PBEsol predicts that Ba3SrN4I2 (P1) has a formation energy of -1.15 eV per atom.
EAM (force field) gives full-Heusler AlFeCo2 (-2% (001) biaxial strain) a cell volume per atom of 12.0 Å^3/atom.